Calculated properties

tetragonal Cs2AgF4 by PBEsol → electronic density of states near the Fermi level (within about 0.2 eV) 0.445 states/eV per atom